Relaxed structures from a DFT study of Ni(CH2CHCH2)2 adsorbed on Ni-terminated δ-Ni2Si(100) (axes b < a < c) precovered with 13.4 Si per nm²

They can include metastable forms and reference structures, such as a clean host or a free molecule. Learned potentials proposed many of the starting structures, and made any amorphous part.

A slab (C6H10Ni49Si38), relaxed in rev-vdW-DF2 with the first 32 atoms held:
103
Lattice="10.2355 0 0 -0.551 10.2207 0 0 0 27.5" pbc="T T F"
Ni 0.311 1.679 6
Ni 7.85 4.234 6
Ni 5.154 6.789 6
Ni 2.457 9.344 6
Ni 4.737 0.949 6.646
Ni 2.041 3.504 6.646
Ni 9.58 6.059 6.646
Ni 6.883 8.614 6.646
Si 9.008 0.055 6.872
Si 6.311 2.61 6.872
Si 3.615 5.165 6.872
Si 0.918 7.72 6.872
Si 2.542 1.332 7.232
Si -0.155 3.887 7.232
Si 7.384 6.443 7.232
Si 4.687 8.998 7.232
Ni 8.507 2.226 7.459
Ni 5.81 4.782 7.459
Ni 3.114 7.337 7.459
Ni 0.417 9.892 7.459
Ni 6.777 0.401 8.104
Ni 4.081 2.956 8.104
Ni 1.384 5.511 8.104
Ni 8.923 8.067 8.104
Ni 0.762 2.154 8.508
Ni 8.3 4.709 8.508
Ni 5.604 7.264 8.508
Ni 2.907 9.819 8.508
Ni 9.268 0.329 9.154
Ni 6.571 2.884 9.154
Ni 3.874 5.439 9.154
Ni 1.178 7.994 9.154
Si 4.998 1.225 9.29
Si 2.301 3.784 9.332
Si 9.848 6.334 9.313
Si 7.145 8.895 9.292
Si 8.784 2.497 9.696
Si 6.085 5.034 9.723
Si 3.35 7.625 9.736
Si 0.671 10.175 9.683
Ni 2.787 1.604 9.926
Ni 7.656 6.724 9.886
Ni 4.949 9.275 9.908
Ni 0.099 4.148 9.953
Ni 7.256 0.944 10.64
Ni 4.571 3.409 10.622
Ni 1.801 6.011 10.598
Ni 9.442 8.595 10.684
Ni 5.129 6.744 10.994
Ni 7.794 4.076 11.14
Ni 0.213 1.538 11.193
Ni 2.264 9.271 11.154
Ni 4.695 0.899 11.538
Ni 6.847 8.553 11.54
Ni 1.998 3.42 11.621
Ni 9.508 6.049 11.568
Si 3.528 5.077 11.863
Si 8.367 10.197 11.984
Si 6.243 2.512 12.097
Si 7.309 6.354 12.1
Si 0.813 7.637 12.112
Si 4.623 8.945 12.148
Si 2.486 1.213 12.156
Si 10.006 3.856 12.207
Ni 3.137 7.256 12.427
Ni 5.71 4.797 12.499
Ni 8.491 2.224 12.844
Ni 6.718 0.293 13.029
Ni 0.393 9.809 12.96
Ni 1.242 5.476 13.062
Ni 4.056 2.755 13.198
Ni 8.71 7.922 13.187
Si 0.32 1.657 13.723
Si 7.66 4.174 13.768
Si 2.404 9.113 13.828
Si 4.936 6.474 13.976
Si 6.566 8.317 14.018
Si 4.609 0.674 14.057
Si 2.029 3.365 14.059
Si 9.374 5.912 14.22
Si 5.356 4.084 14.725
Si 2.699 6.914 14.701
Si 9.175 9.461 14.791
Si 8.3 1.245 14.963
Si 1.295 5.172 15.387
Si 5.862 10.108 15.45
C 8.358 2.408 16.514
H 7.4 2.958 16.519
Ni 9.683 5.532 16.541
H 0.271 2.939 16.646
C 9.433 8.871 16.595
C 9.509 3.298 16.918
H 0.972 7.63 16.943
H 8.392 8.889 16.971
C -0.115 7.621 17.069
H -0.291 9.718 17.099
H 8.257 1.664 17.333
C 9.41 4.131 18.026
C 9.594 6.856 18.111
H 8.57 7.049 18.448
H 8.447 4.253 18.532
H 0.06 4.307 18.641
H 0.019 6.414 18.856

A slab (C6H10Ni49Si38), relaxed in rev-vdW-DF2 with the first 32 atoms held:
103
Lattice="10.2355 0 0 -0.551 10.2207 0 0 0 27.5" pbc="T T F"
Ni 0.311 1.679 6
Ni 7.85 4.234 6
Ni 5.154 6.789 6
Ni 2.457 9.344 6
Ni 4.737 0.949 6.646
Ni 2.041 3.504 6.646
Ni 9.58 6.059 6.646
Ni 6.883 8.614 6.646
Si 9.008 0.055 6.872
Si 6.311 2.61 6.872
Si 3.615 5.165 6.872
Si 0.918 7.72 6.872
Si 2.542 1.332 7.232
Si -0.155 3.887 7.232
Si 7.384 6.443 7.232
Si 4.687 8.998 7.232
Ni 8.507 2.226 7.459
Ni 5.81 4.782 7.459
Ni 3.114 7.337 7.459
Ni 0.417 9.892 7.459
Ni 6.777 0.401 8.104
Ni 4.081 2.956 8.104
Ni 1.384 5.511 8.104
Ni 8.923 8.067 8.104
Ni 0.762 2.154 8.508
Ni 8.3 4.709 8.508
Ni 5.604 7.264 8.508
Ni 2.907 9.819 8.508
Ni 9.268 0.329 9.154
Ni 6.571 2.884 9.154
Ni 3.874 5.439 9.154
Ni 1.178 7.994 9.154
Si 5.003 1.224 9.308
Si 2.305 3.779 9.329
Si 9.844 6.332 9.292
Si 7.138 8.9 9.3
Si 8.783 2.496 9.699
Si 6.084 5.037 9.722
Si 3.357 7.623 9.734
Si 0.678 10.176 9.685
Ni 2.8 1.604 9.93
Ni 0.103 4.147 9.93
Ni 7.654 6.73 9.88
Ni 4.943 9.279 9.935
Ni 4.575 3.409 10.632
Ni 1.805 6.003 10.583
Ni 7.258 0.952 10.66
Ni 9.43 8.595 10.671
Ni 5.146 6.755 10.981
Ni 7.8 4.097 11.119
Ni 2.327 9.31 11.122
Ni 0.234 1.549 11.166
Ni 4.748 0.922 11.576
Ni 2.019 3.42 11.619
Ni 9.516 6.072 11.557
Ni 6.839 8.585 11.56
Si 3.535 5.09 11.865
Si 0.847 7.653 12.046
Si 8.386 10.214 11.976
Si 6.259 2.543 12.118
Si 7.311 6.381 12.094
Si 2.537 1.24 12.164
Si 10.024 3.871 12.175
Si 4.644 8.972 12.2
Ni 3.147 7.274 12.394
Ni 5.709 4.81 12.49
Ni 8.519 2.244 12.809
Ni 0.457 9.83 12.864
Ni 1.298 5.466 13.034
Ni 6.772 0.366 13.13
Ni 8.704 8.003 13.197
Ni 4.057 2.756 13.258
Si 0.36 1.683 13.678
Si 7.68 4.21 13.722
Si 2.418 9.095 13.825
Si 9.395 5.947 14.032
Si 4.877 6.446 14.005
Si 6.526 8.261 13.994
Si 4.619 0.666 14.127
Si 2.002 3.436 14.102
Si 5.406 4.089 14.729
Si 2.598 6.867 14.672
Si 9.363 9.551 14.745
Si 8.355 1.175 14.94
Si 1.041 5.243 15.453
Si 5.863 9.98 15.491
H 8.465 3.516 16.037
C 8.552 2.474 16.394
H 0.228 8.096 16.456
C -0.435 8.98 16.506
H 9.556 2.357 16.836
H 7.938 7.804 16.761
H 0.104 9.778 17.046
H 6.449 2.394 17.092
Ni 7.818 0.099 17.197
C 8.491 8.648 17.188
C 7.469 2.102 17.366
C 8.193 9.067 18.486
C 7.727 1.59 18.631
H 8.733 1.642 19.055
H 7.401 8.573 19.056
H 8.94 9.597 19.081
H 6.913 1.445 19.344

A slab (C6H10Ni49Si38), relaxed in rev-vdW-DF2 with the first 32 atoms held:
103
Lattice="10.2355 0 0 -0.551 10.2207 0 0 0 27.5" pbc="T T F"
Ni 0.311 1.679 6
Ni 7.85 4.234 6
Ni 5.154 6.789 6
Ni 2.457 9.344 6
Ni 4.737 0.949 6.646
Ni 2.041 3.504 6.646
Ni 9.58 6.059 6.646
Ni 6.883 8.614 6.646
Si 9.008 0.055 6.872
Si 6.311 2.61 6.872
Si 3.615 5.165 6.872
Si 0.918 7.72 6.872
Si 2.542 1.332 7.232
Si -0.155 3.887 7.232
Si 7.384 6.443 7.232
Si 4.687 8.998 7.232
Ni 8.507 2.226 7.459
Ni 5.81 4.782 7.459
Ni 3.114 7.337 7.459
Ni 0.417 9.892 7.459
Ni 6.777 0.401 8.104
Ni 4.081 2.956 8.104
Ni 1.384 5.511 8.104
Ni 8.923 8.067 8.104
Ni 0.762 2.154 8.508
Ni 8.3 4.709 8.508
Ni 5.604 7.264 8.508
Ni 2.907 9.819 8.508
Ni 9.268 0.329 9.154
Ni 6.571 2.884 9.154
Ni 3.874 5.439 9.154
Ni 1.178 7.994 9.154
Si 5 1.222 9.313
Si 2.304 3.774 9.318
Si 9.844 6.333 9.288
Si 7.139 8.9 9.298
Si 8.787 2.491 9.703
Si 6.084 5.04 9.722
Si 3.354 7.629 9.738
Si 0.678 10.177 9.68
Ni 2.795 1.596 9.942
Ni 0.104 4.146 9.923
Ni 7.657 6.733 9.878
Ni 4.946 9.279 9.935
Ni 4.569 3.405 10.621
Ni 1.796 6.01 10.576
Ni 7.263 0.942 10.661
Ni 9.442 8.603 10.681
Ni 5.152 6.77 10.974
Ni 7.804 4.106 11.105
Ni 2.304 9.31 11.141
Ni 0.243 1.535 11.193
Ni 4.739 0.912 11.583
Ni 2.031 3.421 11.603
Ni 9.525 6.06 11.551
Ni 6.852 8.589 11.56
Si 3.535 5.098 11.837
Si 8.393 10.209 11.998
Si 6.251 2.542 12.089
Si 7.324 6.384 12.088
Si 0.837 7.656 12.073
Si 2.521 1.234 12.189
Si -0.191 3.853 12.167
Si 4.647 8.97 12.2
Ni 3.143 7.277 12.377
Ni 5.706 4.812 12.457
Ni 8.51 2.244 12.77
Ni 0.434 9.837 12.942
Ni 1.31 5.46 13.027
Ni 6.772 0.364 13.144
Ni 8.726 7.991 13.194
Ni 4.056 2.739 13.26
Si 7.671 4.225 13.684
Si 0.307 1.658 13.76
Si 2.44 9.098 13.831
Si 9.407 5.926 14.016
Si 4.883 6.466 13.959
Si 6.545 8.265 13.977
Si 1.987 3.409 14.077
Si 4.665 0.666 14.159
Si 5.381 4.115 14.693
Si 2.613 6.854 14.653
Si 8.271 1.371 14.904
Si 9.409 9.415 14.858
Si 1.066 5.211 15.437
Si 6.002 9.945 15.54
H 8.931 3.528 16.156
H 0.47 7.674 16.157
C 8.246 2.679 16.339
H 7.226 3.073 16.442
H 8.205 7.428 16.53
C -0.13 8.552 16.46
Ni 8.036 10.107 16.683
H 0.456 1.608 16.961
C 8.782 8.191 17.066
H 0.485 9.201 17.098
C 8.636 1.854 17.527
C 9.903 1.345 17.675
C 8.284 8.691 18.257
H 7.922 1.764 18.353
H -0.001 0.914 18.618
H 7.326 8.326 18.63
H 8.931 9.182 18.985

A slab (C6H10Ni49Si38), relaxed in rev-vdW-DF2 with the first 32 atoms held:
103
Lattice="10.2355 0 0 -0.551 10.2207 0 0 0 27.5" pbc="T T F"
Ni 0.311 1.679 6
Ni 7.85 4.234 6
Ni 5.154 6.789 6
Ni 2.457 9.344 6
Ni 4.737 0.949 6.646
Ni 2.041 3.504 6.646
Ni 9.58 6.059 6.646
Ni 6.883 8.614 6.646
Si 9.008 0.055 6.872
Si 6.311 2.61 6.872
Si 3.615 5.165 6.872
Si 0.918 7.72 6.872
Si 2.542 1.332 7.232
Si -0.155 3.887 7.232
Si 7.384 6.443 7.232
Si 4.687 8.998 7.232
Ni 8.507 2.226 7.459
Ni 5.81 4.782 7.459
Ni 3.114 7.337 7.459
Ni 0.417 9.892 7.459
Ni 6.777 0.401 8.104
Ni 4.081 2.956 8.104
Ni 1.384 5.511 8.104
Ni 8.923 8.067 8.104
Ni 0.762 2.154 8.508
Ni 8.3 4.709 8.508
Ni 5.604 7.264 8.508
Ni 2.907 9.819 8.508
Ni 9.268 0.329 9.154
Ni 6.571 2.884 9.154
Ni 3.874 5.439 9.154
Ni 1.178 7.994 9.154
Si 5.002 1.222 9.296
Si 2.303 3.781 9.317
Si 9.841 6.332 9.294
Si 7.139 8.896 9.308
Si 8.775 2.501 9.699
Si 6.088 5.038 9.712
Si 3.362 7.614 9.732
Si 0.673 10.181 9.692
Ni 2.802 1.61 9.917
Ni 0.099 4.149 9.927
Ni 7.653 6.725 9.896
Ni 4.943 9.273 9.934
Ni 7.249 0.944 10.635
Ni 4.584 3.428 10.64
Ni 1.814 5.987 10.579
Ni 9.42 8.592 10.678
Ni 5.151 6.733 10.996
Ni 7.792 4.111 11.136
Ni 2.356 9.322 11.091
Ni 0.215 1.573 11.18
Ni 4.746 0.929 11.559
Ni 2.023 3.439 11.601
Ni 9.515 6.081 11.566
Ni 6.853 8.563 11.568
Si 3.548 5.09 11.893
Si 8.925 -0.001 11.96
Si 0.865 7.653 11.998
Si 2.54 1.259 12.144
Si 6.255 2.548 12.106
Si 7.311 6.371 12.122
Si -0.21 3.889 12.171
Si 4.649 8.96 12.194
Ni 3.142 7.279 12.384
Ni 5.724 4.808 12.565
Ni 8.497 2.283 12.81
Ni 0.471 9.829 12.782
Ni 1.294 5.478 13.037
Ni 6.767 0.323 13.067
Ni 4.039 2.785 13.243
Ni 8.682 7.979 13.246
Si 0.344 1.676 13.67
Si 2.412 9.108 13.79
Si 7.66 4.164 13.858
Si 4.863 6.488 14.011
Si 4.609 0.689 14.08
Si 1.978 3.438 14.095
Si 9.389 5.925 14.054
Si 6.497 8.331 14.077
Si 8.338 1.08 14.741
Si 2.584 6.886 14.666
Si 9.473 9.567 14.701
Si 5.347 4.101 14.784
Si 1.049 5.251 15.46
Si 5.788 10.118 15.544
H 1.288 0.059 16.515
C -0.074 9.53 16.483
H 8.882 3.457 16.556
H 0.397 8.547 16.671
Ni 7.953 0.785 16.886
H 7.713 8.314 16.91
C 8.704 2.69 17.313
H 6.555 3.01 17.283
C 9.11 9.834 17.522
C 7.925 9.114 17.627
C 7.378 2.494 17.789
H 9.56 2.486 17.961
H 10.006 0.181 18.393
H 7.396 9.036 18.577
C 7.096 1.483 18.719
H 6.062 1.259 18.984
H 7.858 1.154 19.429

A slab (C6H10Ni49Si38), relaxed in rev-vdW-DF2 with the first 32 atoms held:
103
Lattice="10.2355 0 0 -0.551 10.2207 0 0 0 27.5" pbc="T T F"
Ni 0.311 1.679 6
Ni 7.85 4.234 6
Ni 5.154 6.789 6
Ni 2.457 9.344 6
Ni 4.737 0.949 6.646
Ni 2.041 3.504 6.646
Ni 9.58 6.059 6.646
Ni 6.883 8.614 6.646
Si 9.008 0.055 6.872
Si 6.311 2.61 6.872
Si 3.615 5.165 6.872
Si 0.918 7.72 6.872
Si 2.542 1.332 7.232
Si -0.155 3.887 7.232
Si 7.384 6.443 7.232
Si 4.687 8.998 7.232
Ni 8.507 2.226 7.459
Ni 5.81 4.782 7.459
Ni 3.114 7.337 7.459
Ni 0.417 9.892 7.459
Ni 6.777 0.401 8.104
Ni 4.081 2.956 8.104
Ni 1.384 5.511 8.104
Ni 8.923 8.067 8.104
Ni 0.762 2.154 8.508
Ni 8.3 4.709 8.508
Ni 5.604 7.264 8.508
Ni 2.907 9.819 8.508
Ni 9.268 0.329 9.154
Ni 6.571 2.884 9.154
Ni 3.874 5.439 9.154
Ni 1.178 7.994 9.154
Si 5.012 1.221 9.324
Si 2.306 3.78 9.282
Si 9.83 6.336 9.287
Si 7.138 8.89 9.315
Si 8.75 2.511 9.721
Si 6.074 5.06 9.678
Si 3.394 7.598 9.741
Si 0.675 10.179 9.692
Ni 2.824 1.617 9.887
Ni 0.098 4.161 9.897
Ni 7.629 6.711 9.943
Ni 4.948 9.268 9.953
Ni 7.258 0.89 10.649
Ni 1.866 5.96 10.59
Ni 9.367 8.591 10.625
Ni 4.591 3.491 10.679
Ni 2.399 9.332 11.015
Ni 0.234 1.609 11.072
Ni 7.701 4.176 11.171
Ni 5.119 6.623 11.168
Ni 2.017 3.451 11.534
Ni 4.724 0.91 11.611
Ni 9.523 6.048 11.551
Ni 6.846 8.573 11.605
Si 0.86 7.663 11.857
Si 6.249 2.537 11.998
Si 8.4 10.211 12.017
Si 2.474 1.266 12.087
Si -0.208 3.85 12.129
Si 3.545 5.058 12.066
Si 7.297 6.353 12.191
Si 4.654 8.945 12.221
Ni 3.066 7.345 12.419
Ni 8.509 2.218 12.584
Ni 0.417 9.84 12.586
Ni 5.749 4.722 12.939
Ni 1.298 5.419 13.023
Ni 6.75 0.351 13.219
Ni 3.905 2.812 13.172
Ni 8.834 7.952 13.189
Si 0.207 1.48 13.833
Si 4.337 0.599 13.945
Si 7.794 4.112 13.873
Si 4.865 6.619 13.943
Si 1.828 3.31 14.033
Si 9.438 5.897 14.048
Si 6.762 8.504 13.979
Si 2.161 9.005 13.978
Si 2.57 6.728 14.626
Si -0.209 9.283 14.769
Si 8.27 1.945 14.875
Si 5.413 3.401 14.854
Si 6.109 1.107 15.366
Si 1.029 5.134 15.46
Ni 6.034 7.431 15.812
H 7.728 9.609 15.972
H 3.762 4.5 16.308
C 4.842 4.325 16.45
C 6.924 9.21 16.61
C 6.405 0.004 16.93
C 5.487 5.566 16.989
H 3.681 6.695 17.062
H 8.248 7.612 17.11
H 4.927 3.561 17.247
C 4.74 6.677 17.331
C 7.272 8.065 17.324
H 4.919 9.762 17.282
H 6.503 5.45 17.388
H 6.77 0.675 17.731
H 5.026 7.369 18.12
H 6.848 7.833 18.302

A slab (C6H10Ni49Si38), relaxed in rev-vdW-DF2 with the first 32 atoms held:
103
Lattice="10.2355 0 0 -0.551 10.2207 0 0 0 27.5" pbc="T T F"
Ni 0.311 1.679 6
Ni 7.85 4.234 6
Ni 5.154 6.789 6
Ni 2.457 9.344 6
Ni 4.737 0.949 6.646
Ni 2.041 3.504 6.646
Ni 9.58 6.059 6.646
Ni 6.883 8.614 6.646
Si 9.008 0.055 6.872
Si 6.311 2.61 6.872
Si 3.615 5.165 6.872
Si 0.918 7.72 6.872
Si 2.542 1.332 7.232
Si -0.155 3.887 7.232
Si 7.384 6.443 7.232
Si 4.687 8.998 7.232
Ni 8.507 2.226 7.459
Ni 5.81 4.782 7.459
Ni 3.114 7.337 7.459
Ni 0.417 9.892 7.459
Ni 6.777 0.401 8.104
Ni 4.081 2.956 8.104
Ni 1.384 5.511 8.104
Ni 8.923 8.067 8.104
Ni 0.762 2.154 8.508
Ni 8.3 4.709 8.508
Ni 5.604 7.264 8.508
Ni 2.907 9.819 8.508
Ni 9.268 0.329 9.154
Ni 6.571 2.884 9.154
Ni 3.874 5.439 9.154
Ni 1.178 7.994 9.154
Si 5 1.23 9.295
Si 2.303 3.785 9.342
Si 9.848 6.331 9.304
Si 7.144 8.896 9.284
Si 8.781 2.497 9.692
Si 6.092 5.029 9.721
Si 3.355 7.62 9.738
Si 0.67 10.18 9.686
Ni 2.79 1.608 9.929
Ni 7.655 6.722 9.886
Ni 4.946 9.28 9.905
Ni 0.097 4.142 9.96
Ni 4.588 3.414 10.638
Ni 1.807 6 10.589
Ni 7.254 0.964 10.654
Ni 9.431 8.594 10.667
Ni 5.132 6.713 11.003
Ni 2.28 9.281 11.143
Ni 0.197 1.545 11.202
Ni 7.778 4.046 11.161
Ni 4.698 0.913 11.543
Ni 6.826 8.551 11.519
Ni 1.995 3.417 11.629
Ni 9.499 6.033 11.562
Si 3.534 5.065 11.884
Si 8.357 10.201 11.988
Si 7.298 6.337 12.102
Si 0.815 7.64 12.068
Si 4.614 8.95 12.141
Si 2.484 1.22 12.159
Si 6.244 2.51 12.153
Si 9.996 3.834 12.217
Ni 3.137 7.255 12.407
Ni 5.718 4.783 12.562
Ni 8.49 2.215 12.93
Ni 0.395 9.814 12.926
Ni 6.718 0.283 13.034
Ni 1.265 5.478 13.041
Ni 8.683 7.972 13.13
Ni 4.033 2.768 13.215
Si 0.336 1.647 13.747
Si 2.408 9.11 13.793
Si 7.658 4.158 13.891
Si 9.384 5.972 14.033
Si 4.899 6.481 13.977
Si 6.536 8.319 13.987
Si 4.604 0.68 14.055
Si 2.006 3.399 14.099
Si 2.632 6.896 14.679
Si 5.316 4.081 14.78
Si 9.224 9.384 14.812
Si 8.343 1.144 15.027
Si 1.163 5.205 15.41
Si 5.845 10.082 15.451
Ni 9.303 5.421 16.215
H 7.381 7.343 16.255
H 0.801 8.482 16.267
C -0.281 8.638 16.43
C 8.405 2.216 16.642
H 7.376 2.599 16.762
H 0.215 3.036 16.883
C 9.393 3.28 17.022
C 8.063 6.932 17.005
C 9.363 7.41 17.097
H -0.346 9.448 17.186
H 8.506 1.413 17.402
C 9.042 4.274 17.92
H 7.581 6.442 17.851
H -0.299 7.122 17.989
H 8.017 4.311 18.299
H 9.804 4.77 18.529

A slab (C6H10Ni49Si38), relaxed in rev-vdW-DF2 with the first 32 atoms held:
103
Lattice="10.2355 0 0 -0.551 10.2207 0 0 0 27.5" pbc="T T F"
Ni 0.311 1.679 6
Ni 7.85 4.234 6
Ni 5.154 6.789 6
Ni 2.457 9.344 6
Ni 4.737 0.949 6.646
Ni 2.041 3.504 6.646
Ni 9.58 6.059 6.646
Ni 6.883 8.614 6.646
Si 9.008 0.055 6.872
Si 6.311 2.61 6.872
Si 3.615 5.165 6.872
Si 0.918 7.72 6.872
Si 2.542 1.332 7.232
Si -0.155 3.887 7.232
Si 7.384 6.443 7.232
Si 4.687 8.998 7.232
Ni 8.507 2.226 7.459
Ni 5.81 4.782 7.459
Ni 3.114 7.337 7.459
Ni 0.417 9.892 7.459
Ni 6.777 0.401 8.104
Ni 4.081 2.956 8.104
Ni 1.384 5.511 8.104
Ni 8.923 8.067 8.104
Ni 0.762 2.154 8.508
Ni 8.3 4.709 8.508
Ni 5.604 7.264 8.508
Ni 2.907 9.819 8.508
Ni 9.268 0.329 9.154
Ni 6.571 2.884 9.154
Ni 3.874 5.439 9.154
Ni 1.178 7.994 9.154
Si 4.995 1.218 9.279
Si 2.305 3.781 9.313
Si 9.841 6.337 9.294
Si 7.142 8.883 9.29
Si 8.771 2.51 9.726
Si 6.086 5.057 9.681
Si 3.358 7.613 9.741
Si 0.682 10.18 9.669
Ni 2.806 1.612 9.92
Ni 0.105 4.16 9.909
Ni 7.652 6.719 9.918
Ni 4.944 9.261 9.915
Ni 7.243 0.884 10.581
Ni 1.812 6.001 10.594
Ni 4.584 3.475 10.662
Ni 9.446 8.586 10.667
Ni 5.145 6.714 11.044
Ni 0.27 1.569 11.138
Ni 2.304 9.311 11.105
Ni 7.738 4.169 11.18
Ni 4.71 0.9 11.545
Ni 2.061 3.435 11.604
Ni 9.536 6.07 11.569
Ni 6.869 8.568 11.565
Si 6.257 2.524 11.931
Si 3.548 5.112 11.918
Si 8.398 10.212 11.906
Si 2.505 1.23 12.144
Si -0.158 3.889 12.139
Si 7.319 6.373 12.146
Si 0.839 7.659 12.055
Si 4.649 8.945 12.165
Ni 3.113 7.314 12.396
Ni 8.523 2.238 12.585
Ni 5.71 4.839 12.739
Ni 0.412 9.831 12.869
Ni 6.728 0.34 13.031
Ni 1.338 5.464 13.062
Ni 4.04 2.735 13.247
Ni 8.745 7.927 13.229
Si 0.306 1.694 13.667
Si 7.79 4.076 13.775
Si 4.89 6.657 13.877
Si 2.357 9.083 13.853
Si 4.565 0.65 14.037
Si 6.618 8.414 14.044
Si 1.976 3.417 14.087
Si 9.447 5.881 14.076
Si 5.573 3.626 14.632
Si 8.202 1.274 14.656
Si 2.647 6.865 14.718
Si 9.214 9.646 14.68
Si 1.099 5.218 15.49
Si 5.78 10.176 15.473
C 5.595 3.857 16.516
C -0.521 9.666 16.525
H 0.887 0.137 16.604
H 6.377 4.601 16.747
H 4.622 4.276 16.835
H -0.164 8.664 16.817
Ni 7.566 1.301 16.85
H 5.002 1.861 17.222
C 5.836 2.568 17.264
C 8.605 10.094 17.449
H 7.957 9.279 17.793
H 9.938 1.801 17.99
C 9.158 1.054 18.18
C 6.734 2.462 18.319
H 7.378 3.304 18.586
H 6.559 1.726 19.109
H 8.699 1.097 19.166

A slab (Ni48Si38), relaxed in rev-vdW-DF2 with the first 32 atoms held:
86
Lattice="10.2355 0 0 -0.551 10.2207 0 0 0 27.5" pbc="T T F"
Ni 0.311 1.679 6
Ni 7.85 4.234 6
Ni 5.154 6.789 6
Ni 2.457 9.344 6
Ni 4.737 0.949 6.646
Ni 2.041 3.504 6.646
Ni 9.58 6.059 6.646
Ni 6.883 8.614 6.646
Si 9.008 0.055 6.872
Si 6.311 2.61 6.872
Si 3.615 5.165 6.872
Si 0.918 7.72 6.872
Si 2.542 1.332 7.232
Si -0.155 3.887 7.232
Si 7.384 6.443 7.232
Si 4.687 8.998 7.232
Ni 8.507 2.226 7.459
Ni 5.81 4.782 7.459
Ni 3.114 7.337 7.459
Ni 0.417 9.892 7.459
Ni 6.777 0.401 8.104
Ni 4.081 2.956 8.104
Ni 1.384 5.511 8.104
Ni 8.923 8.067 8.104
Ni 0.762 2.154 8.508
Ni 8.3 4.709 8.508
Ni 5.604 7.264 8.508
Ni 2.907 9.819 8.508
Ni 9.268 0.329 9.154
Ni 6.571 2.884 9.154
Ni 3.874 5.439 9.154
Ni 1.178 7.994 9.154
Si 5 1.223 9.3
Si 2.301 3.781 9.3
Si 9.843 6.333 9.299
Si 7.143 8.892 9.3
Si 8.765 2.498 9.735
Si 6.077 5.063 9.688
Si 3.371 7.61 9.735
Si 0.684 10.174 9.688
Ni 2.809 1.615 9.907
Ni 0.101 4.157 9.923
Ni 7.652 6.725 9.906
Ni 4.944 9.268 9.922
Ni 7.237 0.885 10.605
Ni 1.843 5.994 10.605
Ni 4.575 3.479 10.658
Ni 9.418 8.59 10.658
Ni 0.276 1.58 11.09
Ni 7.756 4.195 11.086
Ni 5.119 6.692 11.088
Ni 2.361 9.305 11.089
Ni 4.695 0.937 11.569
Ni 2.031 3.46 11.569
Ni 9.538 6.046 11.568
Ni 6.874 8.571 11.57
Si 6.243 2.552 12.005
Si 3.561 5.093 12.009
Si 0.85 7.663 12.004
Si 8.403 10.204 12.008
Si 2.476 1.262 12.131
Si 7.319 6.373 12.128
Si -0.185 3.855 12.174
Si 4.658 8.966 12.172
Ni 8.502 2.225 12.465
Ni 3.111 7.334 12.464
Ni 5.786 4.754 12.721
Ni 0.392 9.865 12.727
Ni 6.727 0.347 13.049
Ni 1.333 5.457 13.049
Ni 3.934 2.801 13.235
Ni 8.78 7.913 13.233
Si 0.092 1.508 13.932
Si 7.688 4.006 13.936
Si 4.936 6.615 13.934
Si 2.301 9.118 13.929
Si 4.569 0.71 14.063
Si 1.812 3.323 14.065
Si 9.408 5.821 14.062
Si 6.656 8.429 14.062
Si 8.015 1.703 14.7
Si 2.622 6.818 14.699
Si 5.144 4.082 14.845
Si -0.25 9.184 14.848
Si 6.46 0.062 15.469
Si 1.066 5.181 15.47
